Calculated properties

YHfNO₂ [I2₁2₁2₁, No. 24] | HSE | density: 8.064 g/cm³ | mean nearest-neighbor separation: 2.127 Å | unit cell dimension a: 5.618 Å | cell length b: 5.741 Å | c-axis length: 8.003 Å | average Hf-site bond length (6 nearest neighbors): 2.110 Å
MgSnSe₂ [P4/mmm, No. 123] | SevenNet-0 (machine-learned potential) | ΔHf: -0.75 eV per atom
Pt3PdIn2 [P4/mmm] | PET-MAD-S 1.6 (machine-learned potential) (remark: doubtful: the cell is unstable against strain in DFT) | C44: 58.58 GPa | VRH Poisson's ratio: 0.378
Sn2MnSe3S3 [Cm], +1% biaxial strain in the (001) plane | rVV10 | largest local spin magnetic moment μ_spin: 3.004 μ_B | strain energy: 1.163 meV per atom | mean biaxial stress (tension positive): 0.747 GPa
SnGeS₂Se₂ [Cm, No. 8], +1% equibiaxial strain in (100) | rev-vdW-DF2 | cell volume per atom: 23.2 Å^3/atom
Zn₄InAlO₇ [P6₃/mmc, No. 194], under uniaxial strain of -0.8% in the [11̄00] direction | r²SCAN | me*: 0.26 m₀
Au3NbTe4 [P-42m] | optB88-vdW (remark: doubtful: it includes the strain energy of another functional's geometry) | ΔHf: -0.03 eV per atom
InGa2TeSe2 [P3m1], -2% biaxial strain in the (0001) plane | rev-vdW-DF2 | strain energy: 6.317 meV per atom | mean biaxial stress (tension positive): -1.794 GPa
Hg₄SSe₂Te [I4̄2m, No. 121] | r²SCAN | configurational energy (P4̄m2 ordering taken as zero): 1.007 meV per atom
CuAlSSe [Cc], P1 order with 67% unlike pairs | mBEEF (remark: doubtful: it includes the strain energy of another functional's geometry) | configurational energy (I212121 ordering taken as zero): -2.900 meV per atom
Ti₂CrIr₂NiAl₂ [P4̄m2, No. 115] | PET-OMat-S (machine-learned potential) | C44: 112.6 GPa | VRH Poisson's ratio: 0.325 | speed of sound (longitudinal, polycrystalline): 5.527 km s⁻¹ | transverse sound velocity vt of the polycrystalline aggregate: 2.815 km s⁻¹ | Debye characteristic temperature from elastic data: 391.5 K
Ga₆AsBi₅ [R3, No. 146] | PET-OMAD-S (machine-learned potential) (remark: without LO-TO splitting) | highest optical phonon frequency at Γ: 215 cm^-1
NbSi₅C₆ [P4̄m2, No. 115] | r²SCAN | C33: 374.1 GPa | C44: 134.8 GPa | VRH Poisson's ratio: 0.254 | speed of sound (longitudinal, polycrystalline): 10.04 km s⁻¹ | transverse sound velocity vt of the polycrystalline aggregate: 5.768 km s⁻¹ | Debye characteristic temperature from elastic data: 858.0 K
Ta₂TiSiC₄ [P3m1, No. 156], P3m1 ordering, 40% unlike pairs | HSE | theoretical band gap: 0.00 eV
Na₂BiSbO₄ [C2, No. 5] | DFT-LDA | ΔHf: -1.51 eV per atom
K₄F₃Br [Pmmm, No. 47] | GGA-PBEsol | cell volume per atom: 23.3 Å^3/atom